Computed values

Task: estimate the r2SCAN+rVV10 result for an inhibitor layer of acetylacetone (enol) (bound by Hacac → C5H7O2* + ½ H2) on clean copper (111) surface (1.48 nm² cell, 0.7 molecules per nm²).
Answer: mean oxygen-copper bond length to the surface 2.14 Å, average Bader partial charge of the largest surface-bound fragment of a molecule -0.73 e and change in surface dipole moment per simulation cell from the uninhibited surface (positive when its positive end faces outward) 0.81 e Å